At the LDA level, ordered MgZr$_{0.75}$Ti$_{0.25}$O$_3$ [P$\bar{1}$, #2] (remark: doubtful: it includes the strain energy of another functional's geometry) shows an E$_{form}$ of -3.40 eV atom⁻¹.